Computed values

HSE06 run on Ca₂Pt₃Cu (R-3m, #166), V_Ca⁰, 24-atom host supercell, chemical potentials taken from the elemental phases (remark: doubtful: it includes the strain energy of another functional's geometry) finished: energy of formation = 2.04 eV